DFT results

1. Nb3WO6 (P1, No. 1), Va_O^{0} center (site 1 of 2), simulation box of 30 atoms: DFT-PBEsol (remark: doubtful: it relaxed to a cell whose proportions differ from the given one's by over 8%) density of states N(E) averaged over approximately EF ± 0.4 eV 0.601 states/eV per atom
2. Mg5PdAl (P4/mmm), Cu substituting for Mg (14-fold site), 1 in 20: DFT-HSE06 density of states N(E) averaged over approximately EF ± 0.4 eV 0.303 states/eV per atom